Calculated properties

HfSiC2 (space group Pmm2); LAK; N(E) within ~0.2 eV of E_F: 0.313 states/eV per atom; mean magnitude of the group velocity on the Fermi surface: 6.562 10⁵ m/s
face-centered cubic Th, initial structure: I4/mmm; r2SCAN; N(E) within ~0.2 eV of E_F: 1.166 states/eV per atom; mean magnitude of the group velocity on the Fermi surface: 7.044 10⁵ m/s; shear modulus (VRH average): 41.71 GPa; Young's modulus (Voigt–Reuss–Hill average): 99.54 GPa; elastic tensor component C11: 85.04 GPa; elastic tensor component C12: 38.56 GPa; vs experiment: shear modulus 28.3 GPa, Young's modulus 72.4 GPa (fcc), C11 77.87 GPa (α, fcc, single crystal, 240 K), C12 48.9 GPa (α, fcc, single crystal, 300 K, adiabatic)
AuAgCa2P2 (space group P-6m2); LDA (remark: doubtful); N(E) within ~0.2 eV of E_F: 0.044 states/eV per atom
Ge2C (space group Imm2); PBE; N(E) within ~0.2 eV of E_F: 0.071 states/eV per atom
B2 YZn (space group Pm-3m); revPBE; N(E) within ~0.2 eV of E_F: 1.142 states/eV per atom; mean magnitude of the group velocity on the Fermi surface: 2.920 10⁵ m/s
Nb2HfCN2 (space group Imm2), under uniaxial strain of -1.2% in the [010] direction; PBEsol; N(E) within ~0.2 eV of E_F: 0.297 states/eV per atom; E_strained − E_unstrained: 3.343 meV per atom; uniaxial stress (tension positive): -8.552 GPa
Nb2InScS4Se4, isolated sheet; PBEsol; N(E) within ~0.2 eV of E_F: 0.187 states/eV per atom
In2Ba6NF (space group Fm-3m), under uniaxial strain of -2.4% in the [001] direction; AM05; N(E) within ~0.2 eV of E_F: 0.870 states/eV per atom